## orthorhombic TiNb₂N₃ [Immm], (100) biaxial strain, ε_∥ = +3%, ε_⊥ = 0
r²SCAN results
mean distance to the nearest neighbour: 2.185 Å
shortest distance from Nb to its first shell of neighbours: 2.244 Å
longest distance from Nb to its first shell of neighbours: 2.268 Å

## tetragonal IrCr₅ [P4/mmm], same cell size and shape as Co₅Ir
r²SCAN results
mean distance to the nearest neighbour: 2.471 Å
mean distance from the Cr site to its 12 nearest neighbours: 2.528 Å